orthorhombic TaNb3N4 in Cmm2 by SevenNet-l3i5 (machine-learned potential) -> Voigt–Reuss–Hill shear modulus 184.8 GPa, Young's modulus (Voigt–Reuss–Hill average) 468.5 GPa, Poisson's ratio ν_H in the Hill approximation 0.267, polycrystalline longitudinal elastic wave velocity v_l 7.758 km s⁻¹, transverse elastic wave velocity in the polycrystal 4.372 km s⁻¹, Debye temperature derived from elastic moduli 649.7 K
hexagonal SrNi2Al3 in P6/mmm by DFT-PBEsol (remark: without LO-TO splitting) -> highest phonon wavenumber at q = 0 (without LO–TO splitting) 398 cm-1